{"compound": "CuNi₂S₅Te", "space_group": "Cm", "method": "SG4", "remark": "doubtful: it includes the strain energy of another functional's geometry", "energy relative to the composition-weighted average of Ni₂CuTe₆ and Ni₂CuS₆ in their C2/m forms [meV atom⁻¹]": 44.71}
{"compound": "Ni2CuTe4S2", "space_group": "Cm", "method": "r²SCAN+D3(BJ)", "remark": "doubtful: the cell and its end members may not have kept one structure", "energy relative to the composition-weighted average of Ni₂CuTe₆ and Ni₂CuS₆ in their C2/m forms [meV atom⁻¹]": 29.69}